Calculated properties

- amorphous In-Zn oxide (In:Zn = 2:1), In atom (bonded to 5 O; 3.16 Å from the defect) at interstitial H (charge +1; as a hydroxyl; nearest metals Zn at 2.3 Å, In at 2.6 Å, In at 2.7 Å, In at 2.8 Å and In at 3.0 Å): r²SCAN (remark: not checked against measurements; a learned potential made the glass; without the cell's charged background, about 0.2 eV higher per unit of positive charge; with the core hole its sign may differ) initial-state In 1s core-level binding energy shift relative to the In average in the defect-free film 0.08 eV, In 1s BE shift (initial state only, same atom, defective minus pristine) 0.07 eV
- a-InGaZnO (In:Ga:Zn = 3:2:1), In atom (bonded to 5 O; 2.98 Å from the defect) at interstitial H (charge -1; as H on metal; nearest metals In at 1.8 Å, Ga at 2.5 Å, Zn at 2.7 Å, In at 3.0 Å and Ga at 3.1 Å): r²SCAN (remark: not checked against measurements; a learned potential made the glass; usually not the lowest form at this charge; without the cell's charged background, about 0.2 eV higher per unit of positive charge; with the core hole its sign may differ) initial-state In 1s core-level binding energy shift relative to the In average in the defect-free film 0.10 eV, In 1s BE shift (initial state only, same atom, defective minus pristine) -0.06 eV
- amorphous oxide of In and Ga in the atomic ratio 3:1, In atom (with a share of the trapped electrons; neighbours O at 2.12, 2.18, 2.19, 2.22 and 2.29 Å; nearest metal In at 3.07 Å; 2.4 Å from the defect) at an O vacancy (charge 0; the missing O was bonded to 4 In; nearest metals In at 1.7 Å, In at 2.2 Å, In at 2.4 Å, In at 2.8 Å and In at 3.3 Å): r²SCAN (remark: not checked against measurements; a learned potential made the glass; it may ionize in a larger cell; with the core hole its sign may differ) initial-state In 1s core-level binding energy shift relative to the In average in the defect-free film 0.32 eV, In 1s BE shift (initial state only, same atom, defective minus pristine) 0.14 eV
- amorphous In-Zn oxide (In:Zn = 1:1), In atom (bonded to 6 O; 2.57 Å from the defect) at interstitial H (charge +1; as a hydroxyl; nearest metals Zn at 2.2 Å, In at 2.6 Å, In at 2.7 Å, In at 2.7 Å and In at 2.9 Å): r²SCAN (remark: not checked against measurements; a learned potential made the glass; without the cell's charged background, about 0.2 eV higher per unit of positive charge; with the core hole its sign may differ) initial-state In 1s core-level binding energy shift relative to the In average in the defect-free film 0.00 eV, In 1s BE shift (initial state only, same atom, defective minus pristine) 0.02 eV